Q: What does HSE06 at r2SCAN's lattice give for C on Si's site next to F on O's site in alpha-quartz SiO2 (P3221) (charge 0, C1 symmetry, local vibrational mode: the 2nd highest of 4, mainly a stretch of Si-F, in a phonon gap) (remark: its lab check passed, but had no case like this)?
A: The ω$_{harm}$ is 956 1/cm.

Q: What does PBEsol give for the band of the antisymmetric C-H stretch of CH2 bonded to C and N (mixed with the antisymmetric C-H stretch of CH3 bonded to N; the higher in wavenumber of 2 such; one mode per cell) at the reacting site after the step O-H* + Hf(NEtMe)4 → O-Hf(NEtMe)3* + HNEtMe on Si(100)-(2×1), with one OH and one H on each dimer, and every OH on the same side of the row (1.2 nm² cell) (remark: the product may have lower forms)?
A: The harmonic vibrational wavenumber ν̃ is 2926 1/cm.